{"compound": "tetragonal Lu2RuFeSi2", "space_group": "No. 115", "method": "TPSS", "D(E) averaged from about 0.2 eV below to about 0.2 eV above E_F [states/eV per atom]": 0.698}